Simulation summary

BEEF-vdW predicts that Rb4In4PoTe3 in Cm (remark: doubtful: it includes the strain energy of another functional's geometry) has a mixing energy relative to RbInPo and RbInTe in the Cmcm structure of 1.131 meV per atom.